Computed values

According to r2SCAN, InFeIr₂O₇ (Imma) (remark: not the ground state; doubtful) has a volume of 11 Å³ per atom. At the PET-MAD-S 1.6 (machine-learned potential) level, a (001)-oriented La₃Zn₂ surface (I4/mmm) (slab thickness = 9.5 Å) shows a surface energy of 0.7 J/m². According to HSE06, the (010) surface of MgCdZnTe3 (Cm) (8.9 Å film) has an ionization potential of 6.0 eV. According to OFR2, CaTi₂Ir₃ (P4/mmm) (remark: doubtful: it includes the strain energy of another functional's geometry) has a formation energy of -0.8 eV per atom. At the r²SCAN+rVV10 level, substitutional vanadium on the Pt site (site 2 of 2) in Hf₂Pt₂Se₃Te₅ (P1) (on 1 of 4 sublattice sites) (remark: doubtful: two programs disagree under rVV10) shows a density of states within about 0.4 eV of the Fermi level of 0.259 states/eV per atom, a net spin moment of the cell of 1.272 μB and a largest spin moment on one atom of 1.670 μB. According to WC, La₂YGa₆ (R3̄m) has a density of states within about 0.4 eV of the Fermi level of 0.523 states/eV per atom. At the HISS level, a (100)-oriented YbMn₂Ge₂ surface (I4/mmm) (slab thickness = 5.8 Å) shows a density of states within about 0.2 eV of the Fermi level of 0.320 states/eV per atom, a spin polarisation near the Fermi level of -6.15 % and a largest spin moment on one atom of 3.731 μB. At the r2SCAN level, substitutional O on the N site (O_N) (site 3 of 4) in Y₃Sc₃In₂N₈ (R3̄m) (on 1 of 24 sublattice sites) shows a substitution energy of -2.9 eV. At the PBEsol level, a neutral vacancy on the Ga sublattice (V_Ga) (next to 4 Ga and 7 Ti) in Ti₃CuGa₃ (C2/m) (42-atom supercell, elemental reference states) shows a formation energy of 2.6 eV. At the r²SCAN+SOC level, substitutional Lu on the Pt site (Lu_Pt) in fluorite-type PtSn₂ (on 1 of 8 sublattice sites) shows a density of states within about 0.4 eV of the Fermi level of 0.365 states/eV per atom. According to LDA, Sn substituting for Bi in RbK2BiI6 (R3) (1 in 4) has a net spin moment of the cell of 0.959 μB and a largest spin moment on one atom of 0.193 μB. At the r²SCAN+SOC level, BaCu₃S₃ (R3̄) shows a density of states within about 0.4 eV of the Fermi level of 0.642 states/eV per atom. At the LDA level, a freestanding sheet of Hf₂TiS₄Se₂ (C2/m) (1L) shows an ionization potential of 5.8 eV. At the MS-B86bl level, a (101̄0)-oriented LaRuZn surface (P6̄2m) (slab thickness = 12.0 Å) (remark: doubtful: it includes the strain energy of another functional's geometry) shows a surface energy of 1.1 J/m². According to r²SCAN+rVV10, Co₃NiO₈ (R3̄m) (remark: doubtful: the cell's symmetry or starting geometry may have kept it from a lower structure) has a density of states within about 0.4 eV of the Fermi level of 0.551 states/eV per atom, a spin polarisation near the Fermi level of -78.99 % and a largest spin moment on one atom of 0.731 μB. At the r2SCAN level, a film with its surfaces parallel to the (100) planes of CrRh₃ (ca. 8 Å thick, outermost chromium exchanged for gallium) (remark: doubtful) shows a work function of 4.8 eV.